[HSE06] (101)-oriented AuZr4As surface (space group P4/mcc), thickness t = 4.2 Å: average DOS within approximately ±0.2 eV of the Fermi level = 0.804 states/eV per atom
[GGA-PBEsol] Fe3Mn2 (space group C2/m): average DOS within approximately ±0.2 eV of the Fermi level = 1.225 states/eV per atom, spin polarisation in the vicinity of the Fermi level = 46.48 %, maximum atom-resolved spin moment = 2.122 μB
[MS-PBEl] (110)-oriented L21 InPd2Zr surface, thickness t = 4.6 Å: average DOS within approximately ±0.2 eV of the Fermi level = 0.731 states/eV per atom
[WC] CaFeNiSi2 (space group I-4m2), (100) surface, 9.7 Å film: average DOS within approximately ±0.2 eV of the Fermi level = 0.683 states/eV per atom, spin polarisation in the vicinity of the Fermi level = -12.18 %, maximum atom-resolved spin moment = 2.163 μB
[GGA-PBEsol] (010)-oriented Ta3Zr2Si4 surface (space group P2_1/c), thickness t = 6.8 Å: average DOS within approximately ±0.2 eV of the Fermi level = 0.706 states/eV per atom
[r2SCAN+SOC] (10-10)-oriented AgAu2RhSc4 surface (space group R-3m), thickness t = 4.1 Å (remark: doubtful): average DOS within approximately ±0.2 eV of the Fermi level = 1.003 states/eV per atom
[GGA-PBEsol] InPt5 (space group C2/m): average DOS within approximately ±0.2 eV of the Fermi level = 0.913 states/eV per atom
[GGA-PBEsol] (10-10)-oriented AlCoHf surface (space group P-62m), thickness t = 17.7 Å: average DOS within approximately ±0.2 eV of the Fermi level = 0.788 states/eV per atom
[r2SCAN+rVV10] YScSb2 (space group Pmmn), (100) surface, 8.4 Å film: average DOS within approximately ±0.2 eV of the Fermi level = 0.176 states/eV per atom
[r²SCAN] Nb2Cu (space group P4/nmm), (001) surface, 9.0 Å film: average DOS within approximately ±0.2 eV of the Fermi level = 0.994 states/eV per atom
[GGA-PBEsol] (110)-oriented Co2VNb surface (space group P4/mmm), thickness t = 3.9 Å (remark: doubtful): average DOS within approximately ±0.2 eV of the Fermi level = 1.289 states/eV per atom, maximum atom-resolved spin moment = 0.000 μB
[vdW-DF-cx] Bi4Y5Se (space group I4/m): average DOS within approximately ±0.2 eV of the Fermi level = 0.244 states/eV per atom
[HSE06] InZr2N, film with its surfaces parallel to the (11-20) planes, thickness ≈ 10 Å, indices referred to the ordered cell, Al substituted for the outermost In: average DOS within approximately ±0.2 eV of the Fermi level = 0.349 states/eV per atom
[r²SCAN] YAu3Ga2 (space group C2/m), (100) surface, 15.2 Å film (remark: doubtful): average DOS within approximately ±0.2 eV of the Fermi level = 0.350 states/eV per atom
[r2SCAN+SOC] Ba2MgAu (space group R3m), (11-20) surface, 19.0 Å film: average DOS within approximately ±0.2 eV of the Fermi level = 0.919 states/eV per atom
[r²SCAN] CoAgAl2 (space group P-3m1), (11-20) surface, 8.5 Å film: average DOS within approximately ±0.2 eV of the Fermi level = 0.446 states/eV per atom, spin polarisation in the vicinity of the Fermi level = -15.71 %, maximum atom-resolved spin moment = 1.509 μB
[PBEsol+SOC] PtCo2, film with its surfaces parallel to the (001) planes, thickness ≈ 11 Å: average DOS within approximately ±0.2 eV of the Fermi level = 1.310 states/eV per atom, maximum atom-resolved spin moment = 1.914 μB, maximum absolute local orbital moment = 0.141 μB
[LDA] Ni5Al (space group Pmmn), (010) surface, 11.1 Å film: average DOS within approximately ±0.2 eV of the Fermi level = 1.442 states/eV per atom, spin polarisation in the vicinity of the Fermi level = -48.66 %, maximum atom-resolved spin moment = 0.345 μB
[MS1] PtMo2Nb (space group Ama2): average DOS within approximately ±0.2 eV of the Fermi level = 1.112 states/eV per atom
[GGA-PBEsol] (100)-oriented SnPd3 surface (space group I4/mmm), thickness t = 4.1 Å: average DOS within approximately ±0.2 eV of the Fermi level = 0.609 states/eV per atom
[LDA] (110)-oriented GaIn4Sc5 surface (space group P4/mmm), thickness t = 9.0 Å: average DOS within approximately ±0.2 eV of the Fermi level = 1.006 states/eV per atom
[GAM] Pt2RuSc3 (space group P-3m1): average DOS within approximately ±0.2 eV of the Fermi level = 0.705 states/eV per atom
[r2SCAN+rVV10] ScIrGa2 (space group Cmcm), (110) surface, 3.8 Å film (remark: doubtful): average DOS within approximately ±0.2 eV of the Fermi level = 0.487 states/eV per atom
[HSE06] (100)-oriented RuMnCaSi2 surface (space group I-4m2), thickness t = 7.9 Å: average DOS within approximately ±0.2 eV of the Fermi level = 0.362 states/eV per atom, spin polarisation in the vicinity of the Fermi level = -25.54 %, maximum atom-resolved spin moment = 4.010 μB